Compound; Symmetry; Case; Functional; Remark; Result; observed
(11-20) ordered ZnSe0.6Te0.4 surface; R3m; 4.1 Å film; HSE06; -; calculated smallest valence-to-conduction band gap at the same k-point 3.309 eV; -
Zr3SnN; Cmcm; O substituting for N, 1 in 6; N12; -; DOS within ~0.4 eV of EF 0.519 states/eV per atom; -
Ba2LaRuO6; R-3; Pb substituting for Ru, 1 in 4; vdW-DF2; not the ground state; "calculated largest energy gap near the Fermi level 0.337 eV; calculated energy gap between occupied and unoccupied states 0.000 eV"; -
Ga3Al5As4Sb4; P1; Ti_Al defect (site 1 of 5), 1 in 10; WC; doubtful: the moment doesn't fit the electron count, so bands are partly filled on this k-mesh; "total spin moment ms of the cell 0.833 Bohr magnetons; largest single-site spin moment (m_max) 0.519 Bohr magnetons"; -
Fe8Ga; I4/mmm; neutral Vac_Fe defect (8-fold site), 27-atom cell; r2SCAN; -; "DOS within ~0.4 eV of EF 0.658 states/eV per atom; degree of spin polarisation around EF -47.80 %; total spin moment ms of the cell 61.14 Bohr magnetons; largest single-site spin moment (m_max) 2.951 Bohr magnetons"; -
(101) MgIn2Po4 surface; I-42m; 5.7 Å film; r2SCAN+D3(BJ)-ATM; -; valence band maximum below the vacuum level 5.4 eV; -
MgInBi; F-43m; (110) surface, 12.4 Å film; PET-OMAD-S (machine-learned potential); -; surface formation energy 0.5 J/m2; -
wurtzite-stannite Cu2HgGeS4; Pmn21; Br_S defect (site 2 of 3), 1 in 16; HSE06; doubtful; calculated largest energy gap near the Fermi level 0.730 eV; undoped Cu2HgGeS4 (high-temperature orthorhombic, Pmn21): band gap = 1.6 eV
ordered In0.2Al0.8Sb; I-4; -; PBEsol; -; calculated smallest valence-to-conduction band gap at the same k-point 1.104 eV; -
(11-20) CsRhSe2 surface; R3m; 5.8 Å film; PBEsol; -; valence band maximum below the vacuum level 3.2 eV; -
Hg2Zn3Se4Te; R3m; -; r2SCAN+D4; doubtful: it includes the strain energy of another functional's geometry; formation energy -0.5 eV atom⁻¹; -
Ca4MgSe5; R-3m; neutral Se_i defect, 40-atom cell; DD-RSH-CAM+SOC; -; "calculated largest energy gap near the Fermi level 2.526 eV; calculated energy gap between occupied and unoccupied states 2.526 eV"; -
Zn2SnGeAsSb3; P1; -; PET-OMat-S (machine-learned potential); -; "transverse acoustic velocity vT in polycrystalline form 2.111 km/s; Debye temperature ΘD from the average sound velocity 226.3 K"; -
Ag4CdGe2S7; Cc; Zn substituting for Ge (site 2 of 2), 1 in 4; PET-OMat-S (machine-learned potential); -; ΔE_sub 0.5 eV; -
ScAl2B3N6; Cm; neutral Vac_B defect (site 2 of 3), 36-atom cell; optB86b-vdW; -; "total spin moment ms of the cell 1 Bohr magnetons; largest single-site spin moment (m_max) 0.425 Bohr magnetons"; -
A15 Nb3Te; -; Br_Te defect, 1 in 16; r2SCAN; -; DOS within ~0.4 eV of EF 0.520 states/eV per atom; -
Sc2ZrNiCu2Ga3; Amm2; -; PET-OMat-S (machine-learned potential); doubtful: it relaxed to a cell whose proportions differ from the given one's by over 8%; bulk modulus B 106 GPa; -
Ag2GeS3; Cc; -; PET-OMAD-S (machine-learned potential); -; bulk modulus B 60 GPa; -
Ag3Al5; P2/m; neutral Vac_Ag defect (next to 6 Ag and 6 Al), 32-atom cell; HSE06; -; DOS within ~0.4 eV of EF 0.263 states/eV per atom; -
Ru4Zn2GaGe; P4/mmm; neutral Ru_Ge defect, 32-atom cell, from the pure elements; PBEsol; -; formation energy 2.0 eV; -
ordered HfS1.5Se0.5; P-3m1; 2D slab, 2 layers; rev-vdW-DF2; -; cleavage energy Ecl 0.3 J/m2; -
La3Ni7Cu2; C2/m; -; PBEsol; doubtful: it relaxed to a cell whose proportions differ from the given one's by over 8%; formation energy -0.3 eV atom⁻¹; -
Rb4BeP2; -; (11-20) film, about 9 Å thick (on the ordered crystal's own axes), with Sn for the outermost Be; HSE06; -; calculated smallest valence-to-conduction band gap at the same k-point 0.609 eV; -
Nb4NiInC2; P-6m2; Fe_Ni defect, 1 in 4; PBEsol; doubtful; total spin moment ms of the cell 0.593 Bohr magnetons; -